DFT results

Y₂ScZnN [P4/mmm, tetragonal] / DFT-r2SCAN / Y 4d orbital occupancy per atom 2.1 / Y 4d-band center vs. EF (occupied states) -1.81 eV / Sc 3d orbital occupancy per atom 1.7 / Sc 3d-band center vs. EF (occupied states) -1.89 eV / Zn 3d orbital occupancy per atom 9.9 / Zn 3d-band center vs. EF (occupied states) -6.62 eV
Ni₂Pd₃Cu₃ [Immm, orthorhombic] / DFT-r2SCAN / Ni 3d orbital occupancy per atom 8.8 / Ni 3d-band center vs. EF (occupied states) -1.92 eV / Pd 4d orbital occupancy per atom 9.4 / Pd 4d-band center vs. EF (occupied states) -2.99 eV / Cu 3d orbital occupancy per atom 9.8 / Cu 3d-band center vs. EF (occupied states) -2.44 eV
(VO)3(AsO4)2·2H2O [P-1] / r²SCAN+U / As 4p orbital occupancy per atom 1.1 / barycentre of the filled part of the As 4p band referenced to the valence band edge Ev -6.22 eV / O 2p orbital occupancy per atom 4.9 / barycentre of the filled part of the O 2p band referenced to the valence band edge Ev -4.07 eV
RhPtZnAl [P4mm, tetragonal] / DFT-r2SCAN / Rh 4d orbital occupancy per atom 8.6 / Rh 4d-band center vs. EF (occupied states) -2.98 eV / Pt 5d orbital occupancy per atom 9.2 / Pt 5d-band center vs. EF (occupied states) -4.13 eV / Zn 3d orbital occupancy per atom 10 / Zn 3d-band center vs. EF (occupied states) -7.61 eV
HfS₃ [Cmcm, orthorhombic] / r²SCAN+rVV10 / Hf 5d orbital occupancy per atom 2.7 / S 3p orbital occupancy per atom 4.4 / barycentre of the filled part of the S 3p band referenced to the valence band edge Ev -3.08 eV
YCuSb2 [P4/nmm] / DFT-r2SCAN / Y 4d orbital occupancy per atom 2.2 / Y 4d-band center vs. EF (occupied states) -2.82 eV / Cu 3d orbital occupancy per atom 9.8 / Cu 3d-band center vs. EF (occupied states) -3.22 eV / Sb 5s orbital occupancy per atom 1.6 / Sb 5s-band center vs. EF (occupied states) -9.69 eV
La8GeSe4S3 [R-3m] / r²SCAN+rVV10 / La 5d orbital occupancy per atom 2.1 / La 4f orbital occupancy per atom 0.2 / La 4f-band center vs. EF (occupied states) -2.34 eV / Ge 4s orbital occupancy per atom 1.3 / Ge 4s-band center vs. EF (occupied states) -7.93 eV / Ge 4p orbital occupancy per atom 2.9
Ca₄Te₃I₂ [C2/m, monoclinic] / r²SCAN+rVV10 / Te 5s orbital occupancy per atom 1.8 / barycentre of the filled part of the Te 5s band referenced to the valence band edge Ev -9.67 eV / Te 5p orbital occupancy per atom 5.4 / barycentre of the filled part of the Te 5p band referenced to the valence band edge Ev -1.17 eV / I 5p orbital occupancy per atom 5.7 / barycentre of the filled part of the I 5p band referenced to the valence band edge Ev -2.56 eV